At the BLYP level, a neutral V_{La} center in LaPd₄Al (Cmmm, #65) (36-atom supercell, referenced to the pure elements) (remark: doubtful: it includes the strain energy of another functional's geometry) shows an E_f of 3.4 eV. According to SevenNet-0 (machine-learned potential), Ca2Zn3 (P4/mbm) (remark: doubtful: it relaxed to a cell whose proportions differ from the given one's by over 8%; without LO-TO splitting) has a top zone-centre optical mode of 196 cm^-1. According to vdW-DF2, ZrRhSn (P-62c, #190) has a N(E) within ~0.4 eV of EF of 0.440 states/eV per atom. According to HSE06, a (110)-oriented SrMgLaIn surface (P4mm, #99) (11.1 Å thick film) has a vacuum work function of 3.1 eV. At the r2SCAN level, a (110)-oriented Fe₃Co₂Ni surface (P4mm, #99) (3.5 Å thick film) shows a vacuum work function of 4.5 eV. At the LDA level, a Zr_{Ca} center in CaRuZn (C2/m, #12) (1 in every 12 substituted) shows a N(E) within ~0.4 eV of EF of 0.684 states/eV per atom. At the SOGGA level, MnCoZn2 (I4/mmm) (remark: doubtful: it includes the strain energy of another functional's geometry) shows an E_form of 0.0 eV atom⁻¹. According to LDA, a Pt_{Li} center in LiSr₃NbO₆ (R-3c, #167) (1 in every 4 substituted) has a total spin moment per cell of 0.999 Bohr magnetons and a max. atomic spin moment ms of 0.583 Bohr magnetons. At the PBEsol level, the (10-11) surface of Ga2Al3 (R-3m) (5.0 Å film) (remark: doubtful) shows a N(E) within ~0.2 eV of EF of 0.351 states/eV per atom. According to PET-OMAD-S (machine-learned potential), La₆SbAs₅ (C2/m, #12) has an atomic volume of 30 A^3/atom. According to PET-OMat-S (machine-learned potential), Br substituting for I (3-fold site) in RbBeI3 (C2/m) (1 in 18) has a substitution energy of -0.7 eV. At the HSE06 level, La₂YLu₃O₉ (P3m1, #156) shows a calculated widest gap in the density of states around EF of 5.413 eV and a calculated ε(lowest unoccupied) − ε(highest occupied) of 5.413 eV. At the r2SCAN+D3(BJ) level, a neutral V_{Pt} center (site 2 of 3) in ZrPt₃S₂Se₆ (P3m1, #156) (supercell of 36 atoms) shows a N(E) within ~0.4 eV of EF of 0.326 states/eV per atom. According to optB86b-vdW, As substituting for Nb in Nb2C (P-3m1) (1 in 18) has a N(E) within ~0.4 eV of EF of 0.433 states/eV per atom. According to HISS, a neutral Xeᵢ center in monoclinic Rb₂KYF₆ (supercell of 40 atoms) has a calculated widest gap in the density of states around EF of 8.682 eV and a calculated ε(lowest unoccupied) − ε(highest occupied) of 8.682 eV. According to PBEsol, the (010) surface of Rb2Se5 (C2/m) (21.2 Å film) has an E_vac − E_CBM of 3.7 eV.